First-principles data

Q: What does scalar-relativistic r²SCAN give for the argon–krypton neutral-atom pair in isolation (classical trajectories on the repulsive branch of the lowest potential curve found, at the stated c.m. energy) (remark: this method missed its lab check on noble gases' repulsion below 80 eV)?
A: The σ<sub>MT</sub>(E = 100 eV) is 4.44 Å², the σ<sub>MT</sub>(E = 300 eV) is 2.49 Å², the σ<sub>MT</sub>(E = 1000 eV) is 1.17 Å² and the σ<sub>MT</sub>(E = 3000 eV) is 0.561 Å².

Q: What does scalar-relativistic ωB97M-V give for the sodium–cesium neutral-atom pair in isolation (classical trajectories on the repulsive branch of the lowest potential curve found, at the stated c.m. energy) (remark: not checked against measurements; the basis may hold a barely bound electron too tightly)?
A: The σ<sub>MT</sub>(E = 3000 eV) is 0.528 Å².

Task: estimate the scalar-relativistic r²SCAN result for the hydrogen–silicon neutral-atom pair in isolation (classical trajectories on the repulsive branch of the lowest potential curve found, at the stated c.m. energy) (remark: not checked against measurements).
Answer: σ<sub>MT</sub>(E = 100 eV) 0.697 Å², σ<sub>MT</sub>(E = 300 eV) 0.246 Å² and σ<sub>MT</sub>(E = 1000 eV) 0.0682 Å²

Q: What does scalar-relativistic ωB97M-V give for the titanium–xenon neutral-atom pair in isolation (classical trajectories on the repulsive branch of the lowest potential curve found, at the stated c.m. energy) (remark: not checked against measurements)?
A: The σ<sub>MT</sub>(E = 100 eV) is 5.00 Å², the σ<sub>MT</sub>(E = 300 eV) is 2.98 Å², the σ<sub>MT</sub>(E = 1000 eV) is 1.50 Å² and the σ<sub>MT</sub>(E = 3000 eV) is 0.762 Å².

Q: What does scalar-relativistic MP2 give for an isolated pair of neutral Li and Ar atoms (lowest electronic state found, classical scattering by the repulsive part of the potential, by centre-of-mass energy) (remark: not checked against measurements)?
A: The σ<sub>MT</sub>(E = 100 eV) is 1.69 Å², the σ<sub>MT</sub>(E = 300 eV) is 0.738 Å², the σ<sub>MT</sub>(E = 1000 eV) is 0.274 Å² and the σ<sub>MT</sub>(E = 3000 eV) is 0.0871 Å².

Task: estimate the scalar-relativistic ωB97M-V result for the carbon–scandium neutral-atom pair in isolation (classical trajectories on the repulsive branch of the lowest potential curve found, at the stated c.m. energy) (remark: not checked against measurements).
Answer: σ<sub>MT</sub>(E = 100 eV) 1.92 Å², σ<sub>MT</sub>(E = 300 eV) 1.11 Å², σ<sub>MT</sub>(E = 1000 eV) 0.469 Å² and σ<sub>MT</sub>(E = 3000 eV) 0.184 Å²

Q: What does scalar-relativistic Hartree-Fock give for an isolated pair of neutral As and Pd atoms (lowest electronic state found, classical scattering by the repulsive part of the potential, by centre-of-mass energy) (remark: not checked against measurements)?
A: The σ<sub>MT</sub>(E = 100 eV) is 4.42 Å², the σ<sub>MT</sub>(E = 300 eV) is 2.89 Å², the σ<sub>MT</sub>(E = 1000 eV) is 1.58 Å² and the σ<sub>MT</sub>(E = 3000 eV) is 0.833 Å².

Task: estimate the scalar-relativistic MP2 result for the aluminum–yttrium neutral-atom pair in isolation (classical trajectories on the repulsive branch of the lowest potential curve found, at the stated c.m. energy) (remark: not checked against measurements).
Answer: σ<sub>MT</sub>(E = 100 eV) 3.90 Å², σ<sub>MT</sub>(E = 300 eV) 2.17 Å², σ<sub>MT</sub>(E = 1000 eV) 1.03 Å² and σ<sub>MT</sub>(E = 3000 eV) 0.481 Å²